| Formula | Symmetry | Method | Remark | Energy relative to the fcc structure [meV/atom] |
|---|---|---|---|---|
| platinum (Pt) | Im-3m | GFN1-xTB (tight binding) | - | 7.41 |
| cerium (Ce) | Cmcm | PET-OMat-S (machine-learned potential) | - | 48.51 |
| iridium (Ir) | P6₃/mmc | MEAM (force field) | - | 20.07 |
| hcp aluminum | P6₃/mmc | EAM (force field) | - | 19.01 |
| hcp nickel | P6₃/mmc | WC | doubtful: it includes the strain energy of another functional's geometry | 26.40 |